DFT results

| formula | symmetry | system | method | remark | theoretical Kane energy of the transition across the least direct gap [eV] |
|---|---|---|---|---|---|
| LiNdS2 | #6 | gap: HSE06, wavelength: 589, thickness: 500 | GGA-PBE | 4f levels left out | 0.01 |